Computed values

Within r2SCANh, K2Ag2GeS4 (space group Fddd) is found to have a calculated band gap of 2.81 eV. Ti₂₄SiC₉PN₆S (space group Cm) (spin-restricted) was studied in r²SCAN, where its density equals 4.66 g/cm³, its cohesive energy equals 6.40 eV/atom and its states at Fermi level equals 0.348 per eV per atom. Within r2SCAN+rVV10, the (110) surface of lithium silver indium telluride LiAgIn₂Te₄ (space group I-4) is found to have a surface energy of 0.41 J/m². Within r2SCAN+U, the bismuth copper aluminum oxide BiCu₄Al₇O₁₆ (space group P2/m) is found to have a shear modulus of 84 GPa and a Young's modulus of 219 GPa.